formula & space group & functional & work function [eV] \\
\hline
monoclinic AgCaZn (112̄) & C2/m, No. 12 & r2SCAN & 3.3 \\
cubic AuNb₆Re (221) & Pm3̄, No. 200 & r2SCAN & 3.9 \\